Relaxed structures from a DFT study of SiMe2Cl2 adsorbed on bare monoclinic HfO2(-111)

They can include metastable forms and reference structures, such as a clean host or a free molecule. Learned potentials proposed many of the starting structures, and made any amorphous part.

A slab (C2Cl2H6Hf36O72Si), relaxed in r2SCAN+rVV10 with the first 36 atoms held:
119
Lattice="11.8704 0 0 -4.9449 11.0328 0 0 0 30" pbc="T T F"
O 7.925 3.174 5
O 2.319 6.852 5
O -3.286 10.529 5
O 10.59 0.415 5.448
O 4.985 4.093 5.448
O -0.62 7.771 5.448
O 4.385 0.5 5.553
O -1.22 4.177 5.553
O 5.045 7.855 5.553
O 8.164 0.628 5.949
Hf 9.442 2.306 5.904
O 2.559 4.306 5.949
Hf 3.837 5.984 5.904
O -3.046 7.983 5.949
Hf -1.768 9.662 5.904
O 1.771 1.988 6.135
O 8.036 5.665 6.135
O 2.431 9.343 6.135
Hf 3.791 2.556 6.16
Hf -1.815 6.234 6.16
Hf 4.451 9.911 6.16
Hf 6.25 0.095 6.445
Hf 0.579 0.316 6.425
Hf 0.645 3.773 6.445
Hf 6.844 3.994 6.425
Hf 6.91 7.45 6.445
Hf 1.239 7.671 6.425
O 5.826 2.099 6.943
O 0.221 5.776 6.943
O 6.486 9.454 6.943
O -0.571 2.208 7.154
O 5.695 5.886 7.154
O 0.089 9.564 7.154
O 8.513 3.061 7.492
O 2.908 6.738 7.492
O -2.697 10.416 7.492
O 3.736 2.904 8.115
O -1.868 6.561 8.133
O 4.397 10.271 8.135
O 6.641 0.169 8.496
O 1.023 3.859 8.497
O 7.302 7.537 8.496
O 0.231 0.272 8.732
O 6.486 3.944 8.731
O 0.896 7.626 8.732
Hf 5.506 2.018 9.039
Hf -0.122 5.699 9.031
Hf 6.136 9.391 9.029
O 4.221 0.421 9.184
O -1.392 4.106 9.239
O 4.87 7.794 9.161
Hf -0.298 2.255 9.295
Hf 5.988 5.923 9.275
Hf 0.383 9.596 9.273
Hf 8.514 3.511 9.516
Hf 2.94 7.236 9.497
Hf -2.66 10.873 9.465
O 9.656 1.675 9.585
O 4.051 5.361 9.601
O -1.57 9.021 9.559
Hf 2.777 3.779 9.707
Hf -2.841 7.429 9.74
Hf 8.361 0.106 9.776
O 1.767 1.83 10.033
O 8.036 5.502 10.048
O 2.438 9.21 10.062
O 7.232 1.919 10.262
O 1.619 5.607 10.268
O -3.985 9.282 10.274
O 4.443 2.84 10.591
O -1.068 6.58 10.643
O 5.182 10.246 10.65
O -0.219 2.719 11.344
O 6.043 6.524 11.251
O 0.396 10.03 11.284
O 3.223 7.259 11.613
O -2.356 10.94 11.589
O 8.866 3.539 11.67
O 2.435 3.678 11.81
O -3.17 7.365 11.82
O 8.041 0.045 11.882
Hf 1.527 1.71 12.187
O 6.404 3.849 12.236
Hf 7.654 5.467 12.323
Hf 2.008 5.684 12.316
Hf 2.094 9.148 12.35
Hf -3.585 9.353 12.324
Hf 7.616 2.034 12.501
Hf 4.476 3.241 12.548
O 0.283 0.133 12.636
Hf -1.122 6.911 12.606
Hf 5.165 10.594 12.613
O 5.648 1.485 12.686
O 0.899 7.465 12.667
Hf -1.272 3.501 12.881
O 0.11 5.119 12.862
Hf 5.08 7.175 12.856
O 6.402 8.845 12.898
Hf -0.499 10.839 12.863
O 9.702 1.555 13.141
O 3.865 5.291 13.2
O -1.73 8.962 13.216
O 3.254 1.677 13.328
O -2.326 5.385 13.252
O 3.953 9.042 13.316
O 0.516 2.579 13.831
O 6.563 6.237 13.753
O 1.013 9.991 13.773
Cl 7.522 2.793 14.828
Si 0.555 2.606 15.453
H 2.184 4.445 15.653
H 11.153 0.551 15.841
Cl -1.161 3.794 15.767
H 1.03 0.249 15.926
H 2.922 2.871 15.974
C 2.028 3.478 16.137
C 0.235 0.948 16.199
H 1.925 3.65 17.21
H 0.192 0.998 17.288

A slab (C2Cl2H6Hf36O72Si), relaxed in r2SCAN+rVV10 with the first 36 atoms held:
119
Lattice="11.8704 0 0 -4.9449 11.0328 0 0 0 30" pbc="T T F"
O 7.925 3.174 5
O 2.319 6.852 5
O -3.286 10.529 5
O 10.59 0.415 5.448
O 4.985 4.093 5.448
O -0.62 7.771 5.448
O 4.385 0.5 5.553
O -1.22 4.177 5.553
O 5.045 7.855 5.553
O 8.164 0.628 5.949
Hf 9.442 2.306 5.904
O 2.559 4.306 5.949
Hf 3.837 5.984 5.904
O -3.046 7.983 5.949
Hf -1.768 9.662 5.904
O 1.771 1.988 6.135
O 8.036 5.665 6.135
O 2.431 9.343 6.135
Hf 3.791 2.556 6.16
Hf -1.815 6.234 6.16
Hf 4.451 9.911 6.16
Hf 6.25 0.095 6.445
Hf 0.579 0.316 6.425
Hf 0.645 3.773 6.445
Hf 6.844 3.994 6.425
Hf 6.91 7.45 6.445
Hf 1.239 7.671 6.425
O 5.826 2.099 6.943
O 0.221 5.776 6.943
O 6.486 9.454 6.943
O -0.571 2.208 7.154
O 5.695 5.886 7.154
O 0.089 9.564 7.154
O 8.513 3.061 7.492
O 2.908 6.738 7.492
O -2.697 10.416 7.492
O 3.734 2.894 8.131
O -1.87 6.565 8.129
O 4.395 10.239 8.13
O 6.636 0.177 8.496
O 1.032 3.859 8.499
O 7.293 7.538 8.496
O 0.227 0.26 8.732
O 6.49 3.942 8.733
O 0.886 7.615 8.733
Hf 5.484 2.024 9.028
Hf -0.114 5.7 9.036
Hf 6.146 9.376 9.032
O 4.217 0.429 9.203
O -1.385 4.106 9.214
O 4.872 7.783 9.21
Hf -0.286 2.234 9.272
Hf 5.978 5.919 9.283
Hf 0.373 9.591 9.273
Hf 8.539 3.537 9.495
Hf 2.932 7.206 9.509
Hf -2.671 10.895 9.5
O 9.637 1.667 9.562
O 4.04 5.346 9.582
O -1.571 9.03 9.567
Hf 8.37 0.075 9.737
Hf -2.839 7.436 9.736
Hf 2.761 3.757 9.75
O 1.765 1.839 10.043
O 8.03 5.515 10.04
O 2.422 9.184 10.047
O 7.219 1.921 10.271
O 1.619 5.596 10.292
O -3.991 9.274 10.281
O 4.512 2.881 10.638
O -1.089 6.587 10.627
O 5.184 10.248 10.64
O -0.278 2.655 11.285
O 6.013 6.404 11.291
O 0.39 10.046 11.288
O 8.825 3.564 11.616
O 3.204 7.24 11.649
O -2.389 10.926 11.621
O 8.023 0.001 11.817
O 2.418 3.67 11.844
O -3.173 7.355 11.829
Hf 7.606 1.995 12.322
Hf 7.68 5.455 12.337
Hf 2.066 9.127 12.348
Hf -3.601 9.357 12.333
Hf 1.407 1.777 12.355
Hf 2.008 5.672 12.373
Hf 4.472 3.208 12.602
O 6.492 3.779 12.637
Hf -1.145 6.885 12.599
Hf 5.124 10.585 12.607
O 0.225 0.106 12.666
O 0.046 5.123 12.696
O 0.873 7.449 12.683
O 5.696 1.459 12.826
Hf -1.2 3.464 12.851
Hf 5.085 7.151 12.9
O 6.361 8.825 12.854
Hf -0.533 10.813 12.874
O 9.459 1.589 13.23
O 3.945 5.247 13.15
O -1.744 8.961 13.233
O 3.267 1.676 13.346
O -2.34 5.358 13.338
O 3.929 9.068 13.298
O 0.318 2.613 13.776
O 6.617 6.257 13.781
O 0.988 9.954 13.78
H 5.475 4.443 15.033
Cl 1.712 5.136 15.249
H 4.25 3.157 15.407
C 4.769 4.052 15.772
Cl 4.216 7.258 15.764
Si 3.538 5.354 16.236
H 5.335 3.754 16.659
C 3.119 5.367 18.033
H 2.703 4.4 18.325
H 2.387 6.142 18.263
H 4.017 5.549 18.627

A slab (C2Cl2H6Hf36O72Si), relaxed in r2SCAN+rVV10 with the first 36 atoms held:
119
Lattice="11.8704 0 0 -4.9449 11.0328 0 0 0 30" pbc="T T F"
O 7.925 3.174 5
O 2.319 6.852 5
O -3.286 10.529 5
O 10.59 0.415 5.448
O 4.985 4.093 5.448
O -0.62 7.771 5.448
O 4.385 0.5 5.553
O -1.22 4.177 5.553
O 5.045 7.855 5.553
O 8.164 0.628 5.949
Hf 9.442 2.306 5.904
O 2.559 4.306 5.949
Hf 3.837 5.984 5.904
O -3.046 7.983 5.949
Hf -1.768 9.662 5.904
O 1.771 1.988 6.135
O 8.036 5.665 6.135
O 2.431 9.343 6.135
Hf 3.791 2.556 6.16
Hf -1.815 6.234 6.16
Hf 4.451 9.911 6.16
Hf 6.25 0.095 6.445
Hf 0.579 0.316 6.425
Hf 0.645 3.773 6.445
Hf 6.844 3.994 6.425
Hf 6.91 7.45 6.445
Hf 1.239 7.671 6.425
O 5.826 2.099 6.943
O 0.221 5.776 6.943
O 6.486 9.454 6.943
O -0.571 2.208 7.154
O 5.695 5.886 7.154
O 0.089 9.564 7.154
O 8.513 3.061 7.492
O 2.908 6.738 7.492
O -2.697 10.416 7.492
O 3.736 2.89 8.131
O -1.866 6.571 8.13
O 4.395 10.246 8.133
O 6.639 0.179 8.498
O 1.032 3.858 8.497
O 7.294 7.538 8.498
O 0.225 0.263 8.732
O 6.489 3.941 8.735
O 0.888 7.617 8.734
Hf 5.488 2.022 9.031
Hf -0.117 5.7 9.032
Hf 6.141 9.383 9.041
O 4.214 0.43 9.194
O -1.39 4.109 9.194
O 4.874 7.784 9.206
Hf -0.287 2.239 9.273
Hf 5.977 5.92 9.283
Hf 0.374 9.595 9.269
Hf 8.538 3.542 9.495
Hf 2.936 7.21 9.502
Hf -2.671 10.893 9.499
O 9.642 1.675 9.574
O 4.034 5.344 9.572
O -1.565 9.025 9.574
Hf 8.381 0.078 9.749
Hf 2.766 3.751 9.741
Hf -2.838 7.434 9.736
O 1.76 1.835 10.044
O 8.026 5.521 10.034
O 2.421 9.19 10.05
O 7.221 1.92 10.275
O 1.615 5.593 10.281
O -3.986 9.274 10.275
O 4.516 2.88 10.645
O -1.089 6.558 10.643
O 5.176 10.247 10.653
O -0.26 2.724 11.281
O 5.987 6.371 11.298
O 0.397 10.078 11.277
O 8.82 3.579 11.611
O 3.22 7.24 11.628
O -2.381 10.92 11.62
O 8.032 0.01 11.837
O 2.425 3.675 11.831
O -3.176 7.356 11.825
Hf 1.407 1.78 12.345
Hf 7.604 2.012 12.323
Hf 7.678 5.457 12.332
Hf 2.007 5.677 12.332
Hf 2.072 9.129 12.317
Hf -3.608 9.357 12.324
O 0.22 0.108 12.614
Hf 4.461 3.219 12.615
O 6.48 3.787 12.641
Hf -1.142 6.897 12.611
O 0.876 7.466 12.631
Hf 5.117 10.582 12.652
O 5.694 1.469 12.846
O 0.095 5.151 12.844
O 6.346 8.814 12.807
Hf -1.194 3.473 12.866
Hf 5.081 7.144 12.913
Hf -0.531 10.824 12.865
O 9.458 1.63 13.223
O 3.867 5.258 13.233
O -1.741 8.954 13.229
O 3.264 1.679 13.33
O -2.332 5.359 13.323
O 3.902 9.049 13.31
O 0.319 2.591 13.775
O 6.628 6.271 13.772
O 0.991 9.947 13.769
H 2.328 9.995 15.479
Cl 5.751 10.592 15.492
Cl 4.574 7.415 15.887
C 2.747 10.018 16.488
Si 4.457 9.369 16.591
H 7.678 0.017 16.852
H 2.096 9.422 17.134
H 6.196 8.934 18.274
C 5.178 9.326 18.291
H 5.2 10.331 18.719
H 4.574 8.687 18.937

A slab (C2Cl2H6Hf36O72Si), relaxed in r2SCAN+rVV10 with the first 36 atoms held:
119
Lattice="11.8704 0 0 -4.9449 11.0328 0 0 0 30" pbc="T T F"
O 7.925 3.174 5
O 2.319 6.852 5
O -3.286 10.529 5
O 10.59 0.415 5.448
O 4.985 4.093 5.448
O -0.62 7.771 5.448
O 4.385 0.5 5.553
O -1.22 4.177 5.553
O 5.045 7.855 5.553
O 8.164 0.628 5.949
Hf 9.442 2.306 5.904
O 2.559 4.306 5.949
Hf 3.837 5.984 5.904
O -3.046 7.983 5.949
Hf -1.768 9.662 5.904
O 1.771 1.988 6.135
O 8.036 5.665 6.135
O 2.431 9.343 6.135
Hf 3.791 2.556 6.16
Hf -1.815 6.234 6.16
Hf 4.451 9.911 6.16
Hf 6.25 0.095 6.445
Hf 0.579 0.316 6.425
Hf 0.645 3.773 6.445
Hf 6.844 3.994 6.425
Hf 6.91 7.45 6.445
Hf 1.239 7.671 6.425
O 5.826 2.099 6.943
O 0.221 5.776 6.943
O 6.486 9.454 6.943
O -0.571 2.208 7.154
O 5.695 5.886 7.154
O 0.089 9.564 7.154
O 8.513 3.061 7.492
O 2.908 6.738 7.492
O -2.697 10.416 7.492
O 3.736 2.893 8.127
O -1.875 6.57 8.131
O 4.402 10.263 8.125
O 6.637 0.186 8.497
O 1.033 3.854 8.499
O 7.303 7.537 8.498
O 0.226 0.271 8.738
O 6.492 3.943 8.726
O 0.886 7.625 8.735
Hf 5.484 2.02 9.028
Hf -0.118 5.708 9.02
Hf 6.161 9.378 9.039
O 4.211 0.43 9.193
O -1.388 4.103 9.2
O 4.875 7.786 9.164
Hf -0.294 2.249 9.3
Hf 5.981 5.925 9.268
Hf 0.373 9.609 9.296
Hf 8.536 3.543 9.49
Hf 2.937 7.229 9.498
Hf -2.677 10.863 9.489
O 9.65 1.671 9.603
O 4.044 5.353 9.576
O -1.562 9.025 9.571
Hf 8.37 0.071 9.732
Hf 2.775 3.776 9.725
Hf -2.85 7.451 9.762
O 1.772 1.828 10.049
O 8.023 5.514 10.046
O 2.419 9.198 10.042
O 7.225 1.931 10.276
O 1.619 5.604 10.269
O -3.979 9.286 10.286
O 4.521 2.891 10.627
O -1.094 6.549 10.624
O 5.133 10.188 10.623
O -0.221 2.757 11.334
O 6.005 6.447 11.268
O 0.422 10.121 11.302
O 8.867 3.571 11.615
O 3.244 7.245 11.605
O -2.355 10.951 11.621
O 8.041 0.012 11.83
O 2.429 3.678 11.807
O -3.213 7.378 11.838
Hf 1.512 1.705 12.209
Hf 7.603 1.999 12.32
Hf 7.663 5.505 12.332
Hf 2.026 5.671 12.321
O 0.172 0.165 12.364
Hf 2.066 9.146 12.35
Hf -3.552 9.386 12.436
Hf 4.492 3.256 12.589
O 6.507 3.808 12.57
Hf -1.096 6.884 12.575
O 0.922 7.434 12.625
Hf 5.135 10.59 12.577
O 5.722 1.492 12.886
Hf -1.286 3.524 12.854
O 0.136 5.076 12.895
Hf 5.078 7.194 12.861
O -1.522 8.84 12.949
O 6.377 8.872 12.874
Hf -0.538 10.815 12.947
O 9.499 1.621 13.197
O 3.879 5.281 13.216
O 3.298 1.756 13.268
O -2.338 5.369 13.26
O 3.933 9.043 13.311
O 6.583 6.293 13.766
O 1.015 9.954 13.798
O 0.365 2.427 13.868
Cl -2.892 10.484 14.714
H 6.386 10.731 15.143
Si 0.016 2.093 15.423
H 9.884 0.666 15.586
Cl -1.469 3.625 15.679
C 10.951 0.521 15.756
H 2.215 1.796 16.429
H 1.763 3.51 16.372
C 1.395 2.502 16.572
H 11.095 0.207 16.792
H 1.07 2.453 17.613

A slab (C2Cl2H6Hf36O72Si), relaxed in r2SCAN+rVV10 with the first 36 atoms held:
119
Lattice="11.8704 0 0 -4.9449 11.0328 0 0 0 30" pbc="T T F"
O 7.925 3.174 5
O 2.319 6.852 5
O -3.286 10.529 5
O 10.59 0.415 5.448
O 4.985 4.093 5.448
O -0.62 7.771 5.448
O 4.385 0.5 5.553
O -1.22 4.177 5.553
O 5.045 7.855 5.553
O 8.164 0.628 5.949
Hf 9.442 2.306 5.904
O 2.559 4.306 5.949
Hf 3.837 5.984 5.904
O -3.046 7.983 5.949
Hf -1.768 9.662 5.904
O 1.771 1.988 6.135
O 8.036 5.665 6.135
O 2.431 9.343 6.135
Hf 3.791 2.556 6.16
Hf -1.815 6.234 6.16
Hf 4.451 9.911 6.16
Hf 6.25 0.095 6.445
Hf 0.579 0.316 6.425
Hf 0.645 3.773 6.445
Hf 6.844 3.994 6.425
Hf 6.91 7.45 6.445
Hf 1.239 7.671 6.425
O 5.826 2.099 6.943
O 0.221 5.776 6.943
O 6.486 9.454 6.943
O -0.571 2.208 7.154
O 5.695 5.886 7.154
O 0.089 9.564 7.154
O 8.513 3.061 7.492
O 2.908 6.738 7.492
O -2.697 10.416 7.492
O 3.737 2.9 8.13
O -1.868 6.573 8.132
O 4.397 10.245 8.13
O 6.638 0.178 8.495
O 1.032 3.864 8.499
O 7.298 7.536 8.497
O 0.225 0.262 8.733
O 6.491 3.941 8.734
O 0.887 7.617 8.735
Hf 5.484 2.024 9.028
Hf -0.12 5.704 9.043
Hf 6.148 9.375 9.032
O 4.213 0.431 9.184
O -1.39 4.106 9.197
O 4.871 7.785 9.195
Hf -0.286 2.24 9.272
Hf 5.98 5.92 9.272
Hf 0.372 9.594 9.271
Hf 8.54 3.537 9.498
Hf 2.932 7.209 9.504
Hf -2.672 10.899 9.496
O 9.643 1.666 9.571
O 4.041 5.349 9.584
O -1.565 9.03 9.584
Hf 8.373 0.077 9.737
Hf 2.761 3.76 9.747
Hf -2.832 7.431 9.75
O 1.762 1.844 10.036
O 8.029 5.515 10.046
O 2.422 9.188 10.046
O 7.218 1.914 10.273
O 1.618 5.599 10.292
O -3.988 9.274 10.278
O 4.509 2.876 10.639
O -1.099 6.558 10.649
O 5.178 10.237 10.645
O -0.264 2.705 11.282
O 6.023 6.427 11.272
O 0.411 10.105 11.273
O 8.831 3.555 11.608
O 3.218 7.252 11.639
O -2.389 10.942 11.611
O 8.036 0.002 11.827
O 2.416 3.682 11.838
O -3.17 7.365 11.847
Hf 7.612 2.001 12.325
Hf 7.679 5.459 12.336
Hf 2.076 9.136 12.325
Hf -3.601 9.373 12.324
Hf 1.41 1.792 12.35
Hf 2.006 5.687 12.361
O 0.217 0.12 12.643
Hf 4.473 3.222 12.603
O 6.492 3.789 12.612
Hf -1.145 6.9 12.641
O 0.857 7.483 12.57
Hf 5.124 10.581 12.614
O 0.081 5.15 12.806
O 6.358 8.837 12.847
O 5.709 1.473 12.859
Hf -1.192 3.475 12.862
Hf 5.09 7.153 12.863
Hf -0.535 10.834 12.856
O 3.942 5.243 13.149
O 9.469 1.598 13.234
O -1.744 8.997 13.216
O 3.272 1.682 13.328
O -2.351 5.334 13.309
O 3.925 9.049 13.332
O 0.328 2.613 13.78
O 6.601 6.278 13.772
O 0.982 9.942 13.771
Cl 2.294 6.206 15.33
Cl -0.97 6.892 15.61
H 1.277 9.384 15.776
Si 0.867 7.114 16.552
C 1.281 8.886 16.751
H 2.27 8.987 17.205
H 0.547 9.368 17.401
H 0.558 5.06 17.859
C 0.787 6.101 18.092
H 1.744 6.137 18.617
H 0.012 6.487 18.758

A slab (C2Cl2H6Hf36O72Si), relaxed in r2SCAN+rVV10 with the first 36 atoms held:
119
Lattice="11.8704 0 0 -4.9449 11.0328 0 0 0 30" pbc="T T F"
O 7.925 3.174 5
O 2.319 6.852 5
O -3.286 10.529 5
O 10.59 0.415 5.448
O 4.985 4.093 5.448
O -0.62 7.771 5.448
O 4.385 0.5 5.553
O -1.22 4.177 5.553
O 5.045 7.855 5.553
O 8.164 0.628 5.949
Hf 9.442 2.306 5.904
O 2.559 4.306 5.949
Hf 3.837 5.984 5.904
O -3.046 7.983 5.949
Hf -1.768 9.662 5.904
O 1.771 1.988 6.135
O 8.036 5.665 6.135
O 2.431 9.343 6.135
Hf 3.791 2.556 6.16
Hf -1.815 6.234 6.16
Hf 4.451 9.911 6.16
Hf 6.25 0.095 6.445
Hf 0.579 0.316 6.425
Hf 0.645 3.773 6.445
Hf 6.844 3.994 6.425
Hf 6.91 7.45 6.445
Hf 1.239 7.671 6.425
O 5.826 2.099 6.943
O 0.221 5.776 6.943
O 6.486 9.454 6.943
O -0.571 2.208 7.154
O 5.695 5.886 7.154
O 0.089 9.564 7.154
O 8.513 3.061 7.492
O 2.908 6.738 7.492
O -2.697 10.416 7.492
O 3.737 2.9 8.13
O -1.868 6.574 8.132
O 4.397 10.246 8.131
O 6.638 0.179 8.495
O 1.031 3.863 8.498
O 7.297 7.536 8.497
O 0.225 0.262 8.733
O 6.491 3.941 8.733
O 0.886 7.616 8.736
Hf 5.484 2.024 9.029
Hf -0.12 5.704 9.044
Hf 6.146 9.374 9.031
O 4.214 0.432 9.186
O -1.391 4.106 9.197
O 4.87 7.785 9.197
Hf -0.287 2.239 9.268
Hf 5.98 5.919 9.271
Hf 0.373 9.594 9.273
Hf 8.539 3.537 9.497
Hf 2.93 7.208 9.508
Hf -2.671 10.899 9.495
O 9.642 1.666 9.572
O 4.041 5.349 9.582
O -1.566 9.03 9.583
Hf 8.372 0.074 9.739
Hf 2.762 3.762 9.746
Hf -2.831 7.43 9.75
O 1.763 1.845 10.035
O 8.03 5.514 10.045
O 2.423 9.188 10.047
O 7.218 1.915 10.275
O 1.615 5.595 10.295
O -3.988 9.273 10.275
O 4.51 2.879 10.641
O 5.177 10.236 10.645
O -1.099 6.559 10.651
O -0.262 2.705 11.276
O 6.024 6.425 11.271
O 0.408 10.098 11.276
O 8.832 3.558 11.61
O 3.216 7.241 11.636
O -2.394 10.948 11.609
O 8.036 0.002 11.831
O 2.419 3.683 11.842
O -3.17 7.364 11.848
Hf 1.419 1.785 12.337
Hf 7.611 2.001 12.325
Hf 7.677 5.463 12.34
Hf 2.066 9.136 12.342
Hf -3.606 9.376 12.32
Hf 2.003 5.681 12.37
O 0.214 0.121 12.638
Hf 4.474 3.225 12.605
O 6.492 3.792 12.616
Hf -1.151 6.901 12.647
O 0.865 7.47 12.583
Hf 5.122 10.576 12.614
Hf -1.196 3.466 12.848
O 0.06 5.146 12.804
O 6.358 8.838 12.846
O 5.707 1.478 12.855
Hf 5.085 7.152 12.858
Hf -0.532 10.835 12.863
O 9.468 1.601 13.237
O 3.942 5.259 13.162
O -1.752 9.007 13.211
O 3.271 1.686 13.33
O -2.356 5.339 13.328
O 3.926 9.04 13.328
O 0.331 2.602 13.769
O 6.6 6.28 13.772
O 0.977 9.946 13.772
Cl 2.013 5.508 15.365
Cl -0.712 7.387 15.492
H -1.735 4.506 15.577
H -0.333 3.419 15.789
C -0.881 4.262 16.216
Si 0.202 5.747 16.374
H -1.268 3.982 17.198
C 0.64 6.222 18.102
H 1.273 7.11 18.116
H 1.176 5.405 18.589
H -0.266 6.429 18.674

A slab (C2Cl2H6Hf36O72Si), relaxed in r2SCAN+rVV10 with the first 36 atoms held:
119
Lattice="11.8704 0 0 -4.9449 11.0328 0 0 0 30" pbc="T T F"
O 7.925 3.174 5
O 2.319 6.852 5
O -3.286 10.529 5
O 10.59 0.415 5.448
O 4.985 4.093 5.448
O -0.62 7.771 5.448
O 4.385 0.5 5.553
O -1.22 4.177 5.553
O 5.045 7.855 5.553
O 8.164 0.628 5.949
Hf 9.442 2.306 5.904
O 2.559 4.306 5.949
Hf 3.837 5.984 5.904
O -3.046 7.983 5.949
Hf -1.768 9.662 5.904
O 1.771 1.988 6.135
O 8.036 5.665 6.135
O 2.431 9.343 6.135
Hf 3.791 2.556 6.16
Hf -1.815 6.234 6.16
Hf 4.451 9.911 6.16
Hf 6.25 0.095 6.445
Hf 0.579 0.316 6.425
Hf 0.645 3.773 6.445
Hf 6.844 3.994 6.425
Hf 6.91 7.45 6.445
Hf 1.239 7.671 6.425
O 5.826 2.099 6.943
O 0.221 5.776 6.943
O 6.486 9.454 6.943
O -0.571 2.208 7.154
O 5.695 5.886 7.154
O 0.089 9.564 7.154
O 8.513 3.061 7.492
O 2.908 6.738 7.492
O -2.697 10.416 7.492
O 3.737 2.895 8.133
O -1.868 6.57 8.13
O 4.399 10.251 8.129
O 6.635 0.184 8.498
O 1.036 3.858 8.498
O 7.298 7.536 8.495
O 0.227 0.263 8.736
O 6.491 3.942 8.733
O 0.885 7.619 8.734
Hf 5.48 2.029 9.04
Hf -0.116 5.7 9.031
Hf 6.148 9.378 9.031
O 4.212 0.43 9.197
O -1.391 4.109 9.189
O 4.874 7.787 9.188
Hf -0.284 2.242 9.271
Hf 5.979 5.917 9.273
Hf 0.371 9.599 9.278
Hf 8.541 3.54 9.499
Hf 2.934 7.218 9.494
Hf -2.67 10.891 9.503
O 9.646 1.671 9.577
O 4.04 5.352 9.581
O -1.569 9.023 9.574
Hf 8.373 0.081 9.735
Hf -2.838 7.431 9.74
Hf 2.776 3.753 9.754
O 1.763 1.837 10.049
O 8.027 5.516 10.043
O 2.42 9.199 10.035
O 7.223 1.919 10.275
O 1.618 5.599 10.276
O -3.993 9.268 10.278
O -1.091 6.556 10.644
O 5.174 10.235 10.643
O 4.518 2.882 10.658
O -0.259 2.733 11.275
O 6.012 6.418 11.277
O 0.391 10.075 11.291
O 8.835 3.571 11.617
O 3.217 7.262 11.612
O -2.385 10.907 11.617
O 8.035 0.006 11.826
O 2.43 3.693 11.842
O -3.174 7.359 11.832
Hf 1.408 1.784 12.333
Hf 7.607 2.008 12.322
Hf 7.675 5.463 12.34
Hf 2.001 5.693 12.325
Hf 2.079 9.137 12.322
Hf -3.599 9.358 12.33
O 0.216 0.115 12.625
O 6.486 3.794 12.583
Hf -1.143 6.9 12.613
O 0.874 7.474 12.625
Hf 5.126 10.581 12.61
Hf 4.461 3.229 12.657
O 0.09 5.157 12.845
O 6.359 8.835 12.85
O 5.705 1.471 12.877
Hf -1.187 3.477 12.866
Hf 5.076 7.155 12.865
Hf -0.532 10.82 12.902
O 9.469 1.605 13.23
O 3.86 5.314 13.221
O -1.736 8.95 13.238
O 3.258 1.673 13.27
O -2.341 5.362 13.331
O 3.931 9.046 13.327
O 0.326 2.599 13.769
O 6.586 6.269 13.772
O 1.025 9.947 13.767
H 6.959 0.416 15.022
Cl 4.905 3.422 15.51
H 7.729 1.877 15.744
Cl 3.953 0.208 15.941
C 7.052 1.037 15.918
Si 5.388 1.617 16.452
H 7.485 0.412 16.704
C 5.201 1.952 18.256
H 4.197 2.306 18.488
H 5.918 2.714 18.57
H 5.391 1.042 18.829

A slab (C2Cl2H6Hf36O72Si), relaxed in r2SCAN+rVV10 with the first 36 atoms held:
119
Lattice="11.8704 0 0 -4.9449 11.0328 0 0 0 30" pbc="T T F"
O 7.925 3.174 5
O 2.319 6.852 5
O -3.286 10.529 5
O 10.59 0.415 5.448
O 4.985 4.093 5.448
O -0.62 7.771 5.448
O 4.385 0.5 5.553
O -1.22 4.177 5.553
O 5.045 7.855 5.553
O 8.164 0.628 5.949
Hf 9.442 2.306 5.904
O 2.559 4.306 5.949
Hf 3.837 5.984 5.904
O -3.046 7.983 5.949
Hf -1.768 9.662 5.904
O 1.771 1.988 6.135
O 8.036 5.665 6.135
O 2.431 9.343 6.135
Hf 3.791 2.556 6.16
Hf -1.815 6.234 6.16
Hf 4.451 9.911 6.16
Hf 6.25 0.095 6.445
Hf 0.579 0.316 6.425
Hf 0.645 3.773 6.445
Hf 6.844 3.994 6.425
Hf 6.91 7.45 6.445
Hf 1.239 7.671 6.425
O 5.826 2.099 6.943
O 0.221 5.776 6.943
O 6.486 9.454 6.943
O -0.571 2.208 7.154
O 5.695 5.886 7.154
O 0.089 9.564 7.154
O 8.513 3.061 7.492
O 2.908 6.738 7.492
O -2.697 10.416 7.492
O 3.736 2.893 8.127
O -1.874 6.57 8.131
O 4.402 10.263 8.125
O 6.637 0.186 8.497
O 1.033 3.854 8.499
O 7.303 7.537 8.498
O 0.226 0.272 8.738
O 6.492 3.943 8.727
O 0.886 7.625 8.735
Hf 5.485 2.02 9.028
Hf -0.118 5.708 9.02
Hf 6.161 9.378 9.039
O 4.211 0.43 9.193
O -1.388 4.103 9.2
O 4.875 7.786 9.164
Hf -0.294 2.249 9.3
Hf 5.982 5.925 9.268
Hf 0.373 9.609 9.296
Hf 8.537 3.543 9.49
Hf 2.937 7.23 9.498
Hf -2.677 10.863 9.489
O 9.65 1.671 9.603
O 4.044 5.353 9.576
O -1.562 9.025 9.571
Hf 8.371 0.071 9.732
Hf 2.776 3.776 9.724
Hf -2.85 7.451 9.762
O 1.772 1.828 10.049
O 8.023 5.514 10.046
O 2.419 9.199 10.042
O 7.225 1.931 10.276
O 1.619 5.604 10.269
O -3.979 9.286 10.286
O 4.521 2.891 10.627
O -1.094 6.549 10.624
O 5.133 10.188 10.623
O -0.221 2.758 11.334
O 6.005 6.448 11.268
O 0.422 10.122 11.302
O 8.867 3.572 11.616
O 3.244 7.246 11.605
O -2.355 10.951 11.621
O 8.042 0.013 11.831
O 2.429 3.678 11.806
O -3.213 7.379 11.838
Hf 1.512 1.706 12.209
Hf 7.603 1.999 12.32
Hf 7.663 5.505 12.331
Hf 2.026 5.671 12.321
Hf 2.067 9.146 12.35
O 0.172 0.165 12.364
Hf -3.552 9.386 12.436
Hf 4.492 3.256 12.589
O 6.507 3.809 12.57
Hf -1.095 6.885 12.575
O 0.922 7.435 12.625
Hf 5.135 10.59 12.577
O 5.722 1.492 12.887
Hf -1.285 3.524 12.854
O 0.136 5.077 12.896
Hf 5.079 7.194 12.861
O -1.521 8.84 12.95
O 6.377 8.873 12.874
Hf -0.538 10.815 12.947
O 9.499 1.622 13.198
O 3.88 5.282 13.216
O 3.298 1.756 13.268
O -2.337 5.369 13.26
O 3.934 9.043 13.311
O 6.583 6.293 13.766
O 1.015 9.954 13.798
O 0.366 2.428 13.867
Cl -2.893 10.484 14.714
H 6.386 10.735 15.146
Si 0.02 2.097 15.424
H 9.888 0.672 15.598
Cl -1.464 3.629 15.681
C 10.956 0.525 15.761
H 2.234 1.82 16.398
H 1.752 3.526 16.385
C 1.404 2.507 16.567
H 11.105 0.211 16.797
H 1.093 2.429 17.61
